Crystal; Symmetry; Functional; Result
Mo2Pt; C2/m; r2SCAN; N(EF) including spin-orbit coupling 0.63 per eV per atom
potassium lanthanum cerium selenide K₃LaCe₂Se₆; C2/m, #12; HSE06; computed minimum direct energy gap 3.21 eV
calcium iron chloride Ca₃FeCl₈; C222, #21; r²SCAN+U+rVV10; ΔHf -2.3 eV/atom
Rb2CePd3F12; R-3m; r²SCAN shifted to the HSE06 gap; "ordinary refractive index at 589 nm 1.80; refractive index for 589 nm light polarised parallel to the c-axis 1.57"